DFT results

r²SCAN+rVV10 gives acetic acid adsorbed on fluorinated monoclinic HfO2(001), with 7.6 bridging F per nm² (coverage 0.95 per nm², intact) (remark: one of several forms of this termination; the surface is metastable, as it has a lower form) a shortest O-Hf bond length between adsorbate and surface of 2.17 Å, a shortest hydrogen bond (O-H···O), adsorbate H to acceptor of 1.45 Å, a largest change in O–H bond distance upon adsorption of 0.082 Å, a largest change in C–O bond distance upon adsorption of -0.069 Å and a largest Δd(C-C) on adsorption of -0.010 Å.